Simulation summary

crystal	symmetry	theory	result
monoclinic Os8Al4Ge3Si6	C2/c, monoclinic	HSE06	theoretical smallest direct gap 1.34 eV
(111)-oriented orthorhombic Mo3C2 surface	Pmn21, orthorhombic	r2SCAN	γ_surf 2.66 J m⁻²